formula & symmetry & case & functional & net magnetic moment μ [μB per atom] \\
\hline
CdMnSSe & Pmm2 & ferromagnetic & revPBE0 & 1.2 \\